Computed values

Compound & Space group & Case & Method & Result \\
\hline
Cu$_{2}$InFeSe$_{4}$ & I-42m, #121 & - & DFT-LDA & net magnetic moment μ 0.49 Bohr magnetons per atom \\
ordered Sn$_{0.125}$Si$_{0.875}$ & R3m, #160 & -3% (0001) biaxial strain & revM06 & calculated E$_{g}$^dir 2.474 eV \\
Mg$_{3}$Sc$_{3}$Zn$_{2}$Al & P-62m, #189 & - & DFT-LDA & heat of formation -0.21 eV/atom \\
ordered Ba$_{0.5}$Ca$_{0.5}$VNiSb$_{2}$ & C222, #21 & - & AM05 & net magnetic moment μ 0.24 Bohr magnetons per atom \\